Task: estimate the one-shot HSE06 on r2SCAN+rVV10 orbitals and geometries result for a freestanding (001)-oriented ZrO₂ thin film 6 cation layers thick, cut from the ferroelectric orthorhombic Pca2_1 phase (polar axis c, 1×2 cell, with 2 × (OH⁻ added on the positive face and H⁺ added on the negative face), doped with 2 N for O and 1 O vacancy per 53 Å² cell, dopants in the outermost cation layer at the polarization's negative face) (remark: the same calculation in r2SCAN+rVV10 missed its lab check; the doped film is only metastable with the dopants in the middle).
Answer: segregation energy from the film's middle (negative if favorable) -1.096 eV per N

Task: estimate the PBEsol on r2SCAN+rVV10 geometries result for a freestanding (001)-oriented Hf₀.₅Zr₀.₅O₂ thin film 6 cation layers thick, cut from the ferroelectric orthorhombic Pca2_1 phase (polar axis c, Hf and Zr in alternate planes, 1×2 cell, with 2 × (OH⁻ added on the positive face and H⁺ added on the negative face), doped with 2 N for O and 1 O vacancy per 53 Å² cell, dopants in the outermost cation layer at the polarization's positive face) (remark: the same calculation in r2SCAN+rVV10 missed its lab check; includes a lasting rearrangement of the host; includes the doped film's leaving its phase with the dopants in the middle).
Answer: segregation energy from the film's middle (negative if favorable) -0.301 eV per N

Q: What does r2SCAN on r2SCAN+rVV10 geometries give for a free-standing (001) film of 6 cation layers cut from polar orthorhombic (Pca21) HfO2 (polar axis c, 1×2 cell, with 2 × (OH⁻ added on the positive face and H⁺ added on the negative face), doped with 1 N for O and 1 F for O per 52 Å² cell, dopants in the outermost cation layer at the polarization's positive face) (remark: the same calculation in r2SCAN+rVV10 missed its lab check; includes a lasting rearrangement of the host)?
A: The segregation energy from the film's middle (negative if favorable) is -1.132 eV per N.